DFT results

Within ωB97X-D3(BJ), the activated complex through which NH₃ oxidatively adds to RhCl(PF₃) in the gas phase to yield RhH(NH₂)Cl(PF₃) (on the S = 0 spin surface) is found to have an absolute frequency of the imaginary mode of 972 cm^-1 and a Hirshfeld partial charge summed over the first reactant's atoms of 0.06 e.